DFT results

According to r2SCAN+rVV10, InSi2Sb in Pc has a formation energy of -0.06 eV per atom. According to r2SCAN+rVV10, orthorhombic TaVMn in Imma, no. 74 has a formation energy of -0.18 eV per atom.